Calculated properties

1. Ru(EtCp)2 adsorbed on Ru(0001) precovered with 0.6 (EtCp) per nm², 1.59 nm² cell: rev-vdW-DF2 shortest C–Ru bond length between adsorbate and surface 2.36 Å, shortest H–Ru bond length between adsorbate and surface 1.98 Å, longest C–C bond in the adsorbed species 1.53 Å, longest Ru-C bond length in the adsorbate 2.24 Å, C–H bond length in the adsorbate 1.14 Å